Task: estimate the r2SCAN+U result for Ti₃BeB₆O₁₆ (R3m, No. 160).
Answer: energy of formation -2.85 eV per atom

Task: estimate the r2SCAN+rVV10 result for IrSi₂ (Fm-3m, No. 225).
Answer: energy of formation -0.52 eV per atom